Calculated properties

Formula; Space group; Functional; ε_elec from r2SCAN
NaCu3TiSe4; P-43m; r²SCAN; 6.30